DFT results

Q: What does hybrid DFT (HSE06) give for Cu19Ag [P-1, no. 2]?
A: The density of states within about 0.4 eV of the Fermi energy is 0.228 states/eV per atom.

Q: What does r2SCAN+rVV10 give for a neutral O vacancy (site 2 of 3) in NbTi3O8 [C2/m] (36-atom cell) (remark: doubtful: the average over energy may be far from the value at the Fermi level itself, and can even change the other way)?
A: The density of states within about 0.4 eV of the Fermi energy is 0.511 states/eV per atom.

Q: What does DFT (r2SCAN) give for a Sn-on-In substitution (site 1 of 3) in In3Sr5 [Fmmm, no. 69] (1 in 12)?
A: The density of states within about 0.4 eV of the Fermi energy is 0.922 states/eV per atom.

Task: estimate the optPBE-vdW result for a neutral Ta vacancy (next to 5 Si, 6 Ta and 4 V) in V5Ta5Si6 [Amm2, no. 38] (32-atom cell).
Answer: density of states within about 0.4 eV of the Fermi energy 0.682 states/eV per atom

Task: estimate the MVS result for Zr8C4N3O [R-3m, no. 166].
Answer: density of states within about 0.4 eV of the Fermi energy 0.252 states/eV per atom

Q: What does hybrid DFT (HSE06) give for Ba5GaSi2 [Fmmm]?
A: The density of states within about 0.4 eV of the Fermi energy is 0.705 states/eV per atom.

Task: estimate the hybrid DFT (HSE06) result for a Si-on-Ge substitution (next to 4 Ir and 5 Ni) in Ni3IrGe2 [Pmc21, no. 26] (1 in 8).
Answer: density of states within about 0.4 eV of the Fermi energy 0.214 states/eV per atom

Task: estimate the DFT (LDA) result for VS2 [P63mc, no. 186].
Answer: density of states within about 0.4 eV of the Fermi energy 0.621 states/eV per atom

Q: What does HISS give for V substituting for Nb in Sr3Nb2O7 [I4/mmm] (1 in 4)?
A: The density of states within about 0.4 eV of the Fermi energy is 0.049 states/eV per atom, the near-EF spin polarization is -5.26 %, the M_tot per cell is 3.167 μ_B and the maximum local spin moment is 2.264 μ_B.

Q: What does BEEF-vdW give for Al4GaInCdLa [P4mm, no. 99]?
A: The density of states within about 0.4 eV of the Fermi energy is 0.407 states/eV per atom.

Task: estimate the vdW-DF-C09 result for Cu substituting for Rh in Ir3Rh2 [I4/mmm] (1 in 10).
Answer: density of states within about 0.4 eV of the Fermi energy 1.113 states/eV per atom

Task: estimate the DFT (LDA) result for Zr5Si3 [P-31m, no. 162].
Answer: density of states within about 0.4 eV of the Fermi energy 0.534 states/eV per atom

Task: estimate the DFT (PBEsol) result for a neutral Pd vacancy (5-fold site) in Ba2Pd3Ga4Sn [C222] (30-atom cell).
Answer: density of states within about 0.4 eV of the Fermi energy 0.517 states/eV per atom

Task: estimate the DFT (LDA) result for Ru substituting for Co in Ti3Co3Ge2Si [P-62m] (16.7% Ru).
Answer: density of states within about 0.4 eV of the Fermi energy 0.772 states/eV per atom, M_tot per cell 0.013 μ_B, maximum local spin moment 0.005 μ_B and near-EF spin polarization 0.27 %

Task: estimate the r2SCAN+SOC result for TiZr5HfN7 [Cm, no. 8].
Answer: density of states within about 0.4 eV of the Fermi energy 0.339 states/eV per atom

Q: What does HISS give for a Co-on-Ir substitution in PdIr2Y3 [Cmmm, no. 65] (12.5% Co)?
A: The density of states within about 0.4 eV of the Fermi energy is 0.353 states/eV per atom, the near-EF spin polarization is 1.55 %, the M_tot per cell is 1.258 μ_B and the maximum local spin moment is 1.872 μ_B.

Task: estimate the WC result for Ta [Im-3m, no. 229].
Answer: density of states within about 0.4 eV of the Fermi energy 1.337 states/eV per atom

Task: estimate the DFT (PBEsol) result for Bi substituting for Si in Zr6MnSi2 [P-62m] (16.7% Bi).
Answer: density of states within about 0.4 eV of the Fermi energy 1.004 states/eV per atom

Q: What does r2SCAN-L give for Zr4NbAu3 [P4/mmm]?
A: The density of states within about 0.4 eV of the Fermi energy is 1.113 states/eV per atom.

Q: What does r2SCAN+SOC give for a Zr-on-Nb substitution (7-fold site) in Nb2B3 [Cmcm, no. 63] (25% Zr)?
A: The density of states within about 0.4 eV of the Fermi energy is 0.257 states/eV per atom.

Q: What does DFT (LDA) give for a neutral Si vacancy (next to 1 Co, 3 Ni, 3 Pt and 3 Si) in NiPtCoSi3 [R3m, no. 160] (24-atom cell)?
A: The density of states within about 0.4 eV of the Fermi energy is 0.511 states/eV per atom.

Task: estimate the DFT (r2SCAN) result for BiSn5Se6 [C2/m, no. 12].
Answer: density of states within about 0.4 eV of the Fermi energy 0.291 states/eV per atom

Q: What does DFT (PBEsol) give for a Hf-on-Ti substitution (site 1 of 2) in MoVTi2C4 [R3m, no. 160] (1 in 8) (remark: doubtful: the cells may differ in a second way, such as a distortion that only some of them made, so their differences needn't come from the stated change)?
A: The density of states within about 0.4 eV of the Fermi energy is 0.367 states/eV per atom.

Task: estimate the WC result for Ga3InN2As2 [Cmm2, no. 35].
Answer: density of states within about 0.4 eV of the Fermi energy 0.132 states/eV per atom